Calculated properties

Formula, Symmetry, Method, Remark, Excess enthalpy over a mechanical mixture of P3m1 Pb2SnSTe2 and P3m1 Pb2SnSSe2 [meV per atom]
Sn2Pb4S2TeSe3, "Cm, monoclinic", HSE03, doubtful: it includes the strain energy of another functional's geometry, 9.007